CaCuP2O7 in P21/c by r²SCAN => average Bader volume of Ca 12.3 Å³, average Bader volume of Cu 9.9 Å³, average Bader volume of P 2.7 Å³, average Bader volume of O 14.5 Å³
MgRh2Sn2 in P4/mbm by r²SCAN => R(450 nm) 43 %, R(550 nm) 48 %, R(633 nm) 50 %, R(650 nm) 50 %
C4H16B5NO11 in P1 by r²SCAN+rVV10 => hole mass 2° off the c-axis 5.4 m_0
KRuTeO6 in P312 by r²SCAN shifted to the HSE06 gap => calculated offset of the absorption onset above the band gap 0.05 eV, direct absorption onset at α = 10 μm⁻¹ 2.94 eV, direct absorption coefficient at 589 nm 0.00 per μm, ideal PCE at 0.5 μm absorber thickness (direct transitions only) 12.8 %